First-principles data

a (010)-oriented Pd4Au3 surface (space group Immm, No. 71) (thickness t = 3.9 Å) was studied in HSE06 (remark: doubtful: it includes the strain energy of another functional's geometry), where its surface energy per unit area equals 1.35 J/m².